MACE-MPA-0 (machine-learned potential) run on cubic Ir2Li in Fd-3m, No. 227 finished: shear modulus (Hill average) = 41.09 GPa, Young's modulus (Hill average) = 111.2 GPa, elastic constant C11 = 164.0 GPa, elastic constant C12 = 107.9 GPa, elastic constant C44 = 53.03 GPa, Poisson's ratio (Hill average) = 0.354
HSE06 hybrid DFT run on rhombohedral AlScPAs in R3m, No. 160, (11-20)-plane biaxial strain: -1% finished: calculated smallest direct gap = 2.207 eV
HSE06 hybrid DFT run on tetragonal PbBa4Te5 in I4/mmm, No. 139 finished: calculated band gap = 2.0 eV
GW (G0W0 from PBEsol) run on FeSi2 in Fm-3m finished: density of states within about 0.2 eV of the Fermi level = 0.904 states/eV per atom, mean Fermi velocity = 4.092 10⁵ m/s
HSE06+D3(BJ) run on monoclinic Pt2TiS3Se3 in Cm, No. 8, (001)-plane biaxial strain: -2.25% finished: calculated band gap = 1.0 eV
r²SCAN+D3(BJ) run on monoclinic HfCaSi2O7 in C2, No. 5 (remark: doubtful) finished: hole mass (harmonic mean over directions) = 2.499 m_e
HISS+SOC run on orthorhombic MgSr2P2 in Cmc21, No. 36 finished: calculated band gap = 2.3 eV
DFT-LDA run on Ti2WMoS2Se6 in Pmm2 finished: density of states within about 0.4 eV of the Fermi level = 0.586 states/eV per atom